Simulation summary

With DFT-HSE06, we obtain for the (Mn_Ga + Sn_Ga) complex in wurtzite GaN (P63mc) (charge +1, spin 2, about C1 symmetry, nucleus: Ga with 4 N at 1.94 to 1.96 Å, 3.16 Å from the atom with the most spin) (remark: the isotropic part lacks core polarization) a principal ⁶⁹Ga hyperfine value (smallest in size) of 15.1 MHz, a principal ⁶⁹Ga hyperfine value (middle in size) of 15.6 MHz and a principal ⁶⁹Ga hyperfine value (largest in size) of 18.9 MHz.